formula & space group & method & total (electronic + ionic) dielectric constant passed to AMSET & effective polar phonon frequency in energy units [meV] \\
\hline
half-Heusler hafnium nickel tin & - & phonons at Γ and the response to a field (r2SCAN) & 23.4 & 31 \\
tetragonal ZnLi$_2$GeTe$_4$ & I-4 & phonons at Γ and the response to a field (r2SCAN+rVV10) & 9.2 & 25 \\
rhombohedral ZrI$_2$ (zirconium diiodide) & R3m & phonons at Γ and the response to a field (r2SCAN+rVV10) & 11.4 & 28 \\
monoclinic HgAg$_2$GeTe$_3$S & Cm & phonons at Γ and the response to a field (r2SCAN) & 16.1 & 13 \\
wolframite-type MgWO4 & P2/c & phonons at Γ and the response to a field (r2SCAN+U) & 13.3 & 78 \\
trigonal WTeS & P-3m1 & phonons at Γ and the response to a field (r2SCAN+rVV10) & 13.2 & 21 \\
monoclinic LaGeSe$_3$ & P2$_1$/c & phonons at Γ and the response to a field (r2SCAN+rVV10) & 15.5 & 21 \\
orthorhombic Sn$_2$CaO$_3$ & Pnma & phonons at Γ and the response to a field (r2SCAN) & 15.3 & 53 \\